Task: estimate the PET-OMat-S (machine-learned potential) result for Ga1 Ti1 Zn2 (P4/mmm).
Answer: minimum optical phonon frequency ω_min at the Γ point (imaginary modes negative) 137.4 cm⁻¹

Task: estimate the HSE06 result for AlBNAs (Pmm2) (on the lattice of AlBNP).
Answer: minimum optical phonon frequency ω_min at the Γ point (imaginary modes negative) 213.4 cm⁻¹

Q: What does rVV10 give for InSbCl6 (P312)?
A: The minimum optical phonon frequency ω_min at the Γ point (imaginary modes negative) is 30.01 cm⁻¹.

Q: What does r²SCAN give for As1 Cu1 Zn1 (P63mc) (+1.6% biaxial strain in the (11-20) plane)?
A: The minimum optical phonon frequency ω_min at the Γ point (imaginary modes negative) is 37.88 cm⁻¹.